Calculated properties

crystal; symmetry; functional; energy above the hull (EAH) [meV atom⁻¹]; ρ_calc [g cm⁻³]
NaNiZr2F11; C2/m, no. 12; r2SCAN+U; 8; 3.72